[LAK on r2SCAN geometries] a-InGaZnO4 at a low density of 5.53 g/cm³, In atom (bonded to 5 O at 2.05 to 2.29 Å), defect-free quenched configuration #5 (remark: such values missed their lab check, which had only other elements; a learned potential made the glass): ¹¹⁵In nuclear quadrupole coupling constant (C_Q) = -247 MHz
[HSE06 on r2SCAN geometries] amorphous In-Ga-Zn oxide (In:Ga:Zn = 4:2:3), In atom (bonded to 5 O; to 6 O without the defect; 2.49 Å from the defect) at an O vacancy holding two H (charge 0; as two H on metals; the missing O was bonded to 3 In and 1 Zn; nearest metals Zn at 2.1 Å, In at 2.2 Å, In at 2.3 Å, In at 2.5 Å and Zn at 3.1 Å) (remark: such values missed their lab check, which had only other elements; a learned potential made the glass): ¹¹⁵In nuclear quadrupole coupling constant (C_Q) = 367 MHz
[HSE06 on r2SCAN geometries] amorphous In-Zn-O with In:Zn = 1:2, In atom (bonded to 6 O; 3.63 Å from the defect) at interstitial H (charge -1; as a hydroxyl; nearest metals Zn at 2.4 Å, Zn at 2.5 Å, In at 2.6 Å, In at 2.6 Å and In at 2.8 Å) (remark: such values missed their lab check, which had only other elements; a learned potential made the glass; it may ionize in a larger cell; metals trap two of the electrons, and in HSE06 such forms are almost never as stable as charge +1; includes a lasting rearrangement of the glass): ¹¹⁵In nuclear quadrupole coupling constant (C_Q) = -149 MHz
[LAK on r2SCAN geometries] amorphous In-Zn-O with In:Zn = 1:1, In atom (bonded to 4 O and 1 H; to 5 O without the defect; 2.22 Å from the defect) at an O vacancy holding two H (charge 0; as two H on metals; the missing O was bonded to 4 In; nearest metals In at 2.1 Å, In at 2.2 Å, In at 2.2 Å, In at 2.3 Å and Zn at 3.5 Å) (remark: such values missed their lab check, which had only other elements; a learned potential made the glass): ¹¹⁵In nuclear quadrupole coupling constant (C_Q) = -166 MHz
[HSE06 on r2SCAN geometries] amorphous multicomponent oxide with In, Ga and Zn cations in a mole ratio of 4:1:1, In atom (bonded to 6 O at 2.12 to 2.25 Å), defect-free quenched configuration #4 (remark: such values missed their lab check, which had only other elements; a learned potential made the glass): ¹¹⁵In nuclear quadrupole coupling constant (C_Q) = 113 MHz
[r2SCAN with semicore states] amorphous multicomponent oxide with In, Ga and Zn cations in a mole ratio of 3:1:2, In atom (bonded to 6 O at 2.05 to 2.23 Å), defect-free quenched configuration #3 (remark: such values missed their lab check, which had only other elements; a learned potential made the glass): ¹¹⁵In nuclear quadrupole coupling constant (C_Q) = -194 MHz
[LAK on r2SCAN geometries] amorphous In2O3, In atom (bonded to 5 O at 2.09 to 2.26 Å), defect-free quenched configuration #4 (remark: such values missed their lab check, which had only other elements; a learned potential made the glass): ¹¹⁵In nuclear quadrupole coupling constant (C_Q) = 150 MHz
[HSE06 on r2SCAN geometries] amorphous multicomponent oxide with In, Ga and Zn cations in a mole ratio of 10:1:1, In atom (bonded to 5 O; to 6 O without the defect; 2.26 Å from the defect) at an O vacancy (charge +2; the missing O was bonded to 3 In; nearest metals In at 2.3 Å, In at 2.5 Å, In at 3.0 Å, In at 3.2 Å and In at 3.5 Å) (remark: such values missed their lab check, which had only other elements; a learned potential made the glass): ¹¹⁵In nuclear quadrupole coupling constant (C_Q) = -238 MHz
[HSE06 on r2SCAN geometries] amorphous In-Zn-O with In:Zn = 2:1, In atom (bonded to 5 O; to 6 O without the defect; 2.25 Å from the defect) at an O vacancy (charge 0; the missing O was bonded to 3 In; nearest metals In at 1.6 Å, In at 2.0 Å, In at 2.3 Å, In at 3.6 Å and In at 3.6 Å) (remark: such values missed their lab check, which had only other elements; a learned potential made the glass; it may ionize in a larger cell): ¹¹⁵In nuclear quadrupole coupling constant (C_Q) = 187 MHz
[r²SCAN] amorphous In-Ga-Zn oxide (In:Ga:Zn = 2:1:3), In atom (neighbours O at 1.99, 2.02, 2.12, 2.18 and 2.56 Å; nearest metal Zn at 3.20 Å; 2.36 Å from the defect) at an O vacancy (charge +2; the missing O was bonded to 1 In, 1 Ga and 2 Zn; nearest metals Zn at 2.1 Å, Zn at 2.1 Å, In at 2.4 Å, Ga at 2.6 Å and In at 3.0 Å) (remark: such values missed their lab check, which had only other elements; a learned potential made the glass): ¹¹⁵In nuclear quadrupole coupling constant (C_Q) = -433 MHz, EFG asymmetry parameter η = 0.33
[HSE06 on r2SCAN geometries] amorphous multicomponent oxide with In, Ga and Zn cations in a mole ratio of 2:1:2, In atom (bonded to 5 O; 3.85 Å from the defect) at an O vacancy (charge +2; the missing O was bonded to 2 In, 1 Ga and 1 Zn; nearest metals Zn at 1.9 Å, Ga at 2.0 Å, In at 2.4 Å, In at 2.6 Å and Ga at 3.3 Å) (remark: such values missed their lab check, which had only other elements; a learned potential made the glass; the sign means little, as η is near 1): ¹¹⁵In nuclear quadrupole coupling constant (C_Q) = -155 MHz
[HSE06 on r2SCAN geometries] amorphous multicomponent oxide with In, Ga and Zn cations in a mole ratio of 5:1:6, In atom (bonded to 6 O; 2.71 Å from the defect) at an O vacancy holding one H (charge +1; as H on metal; the missing O was bonded to 2 In and 2 Zn; nearest metals Zn at 2.2 Å, In at 2.2 Å, Zn at 2.6 Å, Zn at 2.6 Å and In at 2.7 Å) (remark: such values missed their lab check, which had only other elements; a learned potential made the glass; the sign means little, as η is near 1): ¹¹⁵In nuclear quadrupole coupling constant (C_Q) = 294 MHz
[HSE06 on r2SCAN geometries] amorphous multicomponent oxide with In, Ga and Zn cations in a mole ratio of 1:1:2, In atom (with a share of the trapped electrons; neighbours O at 2.13, 2.15, 2.19 and 2.31 Å; nearest metal Zn at 2.72 Å; 4.12 Å from the defect) at interstitial H (charge -1; as a hydroxyl; nearest metals Zn at 2.5 Å, In at 2.6 Å, Zn at 2.6 Å, Zn at 2.9 Å and Zn at 3.0 Å) (remark: such values missed their lab check, which had only other elements; a learned potential made the glass; it may ionize in a larger cell; metals trap two of the electrons, and in HSE06 such forms are almost never as stable as charge +1; includes a lasting rearrangement of the glass): ¹¹⁵In nuclear quadrupole coupling constant (C_Q) = -317 MHz, EFG asymmetry parameter η = 0.33
[LAK on r2SCAN geometries] amorphous multicomponent oxide with In, Ga and Zn cations in a mole ratio of 2:2:1, In atom (bonded to 5 O; to 4 O without the defect; 3.43 Å from the defect) at interstitial H (charge +1; as a hydroxyl; nearest metals Zn at 2.4 Å, Zn at 2.4 Å, In at 2.7 Å, In at 3.4 Å and Ga at 3.5 Å) (remark: such values missed their lab check, which had only other elements; a learned potential made the glass; the sign means little, as η is near 1): ¹¹⁵In nuclear quadrupole coupling constant (C_Q) = -337 MHz
[HSE06 on r2SCAN geometries] amorphous multicomponent oxide with In, Ga and Zn cations in a mole ratio of 3:1:1, In atom (bonded to 5 O; to 6 O without the defect; 2.45 Å from the defect) at an O vacancy (charge 0; the missing O was bonded to 3 In and 1 Ga; nearest metals In at 2.1 Å, In at 2.1 Å, Ga at 2.2 Å, In at 2.4 Å and In at 2.6 Å) (remark: such values missed their lab check, which had only other elements; a learned potential made the glass; it may ionize in a larger cell): ¹¹⁵In nuclear quadrupole coupling constant (C_Q) = 190 MHz
[LAK on r2SCAN geometries] amorphous In-Zn-O with In:Zn = 5:1, In atom (bonded to 6 O; 2.58 Å from the defect) at interstitial H (charge -1; as a hydroxyl; nearest metals In at 2.6 Å, In at 2.7 Å, In at 2.8 Å, In at 2.9 Å and In at 2.9 Å) (remark: such values missed their lab check, which had only other elements; a learned potential made the glass; it may ionize in a larger cell; metals trap two of the electrons, and in HSE06 such forms are almost never as stable as charge +1; includes a lasting rearrangement of the glass): ¹¹⁵In nuclear quadrupole coupling constant (C_Q) = -158 MHz